* trigonal ordered Sn0.2Si0.8C [P3m1, #156], +1.5% axial strain in the [11-20] direction: rSCAN hole eff. mass (directional harmonic avg.) 0.605 m_0
* AgGaSeS [I212121]: r²SCAN hole eff. mass (directional harmonic avg.) 0.413 m_0
* triclinic Cs2Li2SiO4 [P-1, #2], -2.4% isotropic strain within the (100) plane: GGA-PBE (remark: doubtful) hole eff. mass (directional harmonic avg.) 4.029 m_0
* cubic ZrO2: TPSS hole eff. mass (directional harmonic avg.) 0.710 m_0
* rhombohedral Li7TaO6 [R3, #146], +4.5% axial strain in the [0001] direction: LDA (remark: doubtful) hole eff. mass (directional harmonic avg.) 7.402 m_0
* trigonal ordered ZnS0.5Se0.5 [P3m1, #156], -1% isotropic strain within the (0001) plane: PW91 hole eff. mass (directional harmonic avg.) 0.347 m_0
* CsNbWO6 [Imma], +4.5% biaxial strain in the (100) plane: GGA-PBEsol (remark: doubtful) hole eff. mass (directional harmonic avg.) 1.700 m_0
* trigonal CdZn5S3Se3 [P3m1, #156]: GGA-PBEsol hole eff. mass (directional harmonic avg.) 0.295 m_0
* cubic BaTiO3, -3.6% axial strain along [110] at fixed cross-section: GGA-PBEsol hole eff. mass (directional harmonic avg.) 0.564 m_0, E(ε) − E(0) 18.64 meV per atom, tension-positive uniaxial stress -13.83 GPa
* Ga3AlSe6 [Cm]: PBE+D3(BJ) (remark: doubtful) hole eff. mass (directional harmonic avg.) 0.815 m_0
* trigonal LaScO3 [P3m1, #156]: mBJ hole eff. mass (directional harmonic avg.) 2.362 m_0
* InGaO3 [C2/m]: rSCAN (remark: doubtful) hole eff. mass (directional harmonic avg.) 1.698 m_0
* wurtzite MgTe: r²SCAN hole eff. mass (directional harmonic avg.) 0.509 m_0
* orthorhombic Al2B2N3As [Pmm2, #25], 8 GPa: mBJ hole eff. mass (directional harmonic avg.) 0.566 m_0
* hexagonal SnC [P63mc, #186], +3% biaxial strain in (0001), no Poisson relaxation: GGA-PBEsol hole eff. mass (directional harmonic avg.) 0.152 m_0, E(ε) − E(0) 28.03 meV per atom, ⟨σ_∥⟩ (tension positive) 9.151 GPa
* trigonal Na2PdC2 [P-3m1, #164], +2.4% biaxial strain in (0001), no Poisson relaxation: GLLB-SC (remark: doubtful) hole eff. mass (directional harmonic avg.) 0.808 m_0